orthorhombic Zr2NbRu3Si3 [Amm2] by PET-OMat-S (machine-learned potential) → lowest zone-centre optic mode frequency (negative when imaginary) 90.79 cm^-1